| formula | system | theory | remark | (φn^top − φn^bottom)/e at zero displacement field [V] |
|---|---|---|---|---|
| ferroelectric orthorhombic (Pca2_1) Hf₀.₅Zr₀.₅O₂(111) sandwiched between short-circuited Ir(111) electrodes | 6 cation planes thick, ordered alloy, fcc Ir strained to fit the film, abrupt single-domain model, polarization counted from cubic fluorite, with 1/2 N added for each outermost cation at its top interface | TASK on r²SCAN+rVV10 geometries | not checked against measurements; such voltages were far off in lab checks, mostly with the wrong sign | 0.41 |